Task: estimate the r2SCAN meta-GGA result for Os at infinite dilution in Co₈Mn₃Si₅ in No. 221.
Answer: solution energy of Os on the Co site 0.11 eV, solution energy of Os on the Co site at saturation 0.48 eV and ΔV per Os-for-Co substitution 5.5 Å^3